Q: What does r²SCAN+rVV10 give for a wurtzite ZnO (10-10) slab model (space group P63mc, 6 cation layers, no substrate) (adsorbate-free) (remark: not checked against measurements; the k-mesh can miss a band edge)?
A: The E_vac − E_VBM averaged over both surfaces is 5.92 eV, the χ (mean of both faces) is 4.81 eV and the theoretical band gap E_g (counting any surface states) is 1.10 eV.

Q: What does r²SCAN+rVV10 give for a free-standing (111) film of 2 cation layers cut from monoclinic (P21/c) ZrO2 (with 4 × (O replaced by 2 F) on each face per 49 Å² cell) (remark: the same calculation in HSE06 missed its lab check; the k-mesh can miss a band edge)?
A: The ionization energy from the bulk VBM averaged over both surfaces is 10.02 eV.